Task: estimate the HSE06+D3(BJ) result for SnPt3Se8 (P-3m1) (remark: doubtful: it includes the strain energy of another functional's geometry).
Answer: ΔE$_f$ -0.44 eV per atom

Q: What does optPBE-vdW give for Pt$_2$NiAuAl$_6$ (P3m1)?
A: The V/N is 16.2 A^3/atom.